DFT results

Calculations on CF4 on the 0.25 ML hcp-O (2×2) precovered Ru(0001) surface (coverage 0.99 per nm², intact) with r2SCAN+rVV10 yield a net atoms-in-molecules (Bader) charge on the adsorbate of -0.03 e and an adsorbate-induced work-function shift, Δφ of -0.26 eV.